Task: estimate the PET-MAD-S 1.6 (machine-learned potential) result for Al6SbAsTe4 in C2/m.
Answer: shear modulus (Hill average) 42.75 GPa, Young's modulus (Hill average) 105.3 GPa, highest zone-centre vibration of the computed cell 309.4 cm⁻¹, energy of mixing from Al3SbTe2 and Al3AsTe2 in the Immm structure 2.354 meV/atom, Poisson's ratio (Hill average) 0.232 and longitudinal speed of sound in a polycrystal 4.854 km/s

Task: estimate the r2SCAN+D3(BJ) result for Se2Te in R-3m, no. 166 (uniaxial strain ε = +0.5% along [1-100]) (remark: without LO-TO splitting).
Answer: highest zone-center phonon frequency 220 cm⁻¹

Q: What does HSE06 give for Cd3Te4Zn in Amm2, no. 38?
A: The calculated band gap is 1.55 eV.

Q: What does PET-OMAD-S (machine-learned potential) give for Al2MgSe4 in I-42m, no. 121?
A: The bulk modulus is 38 GPa.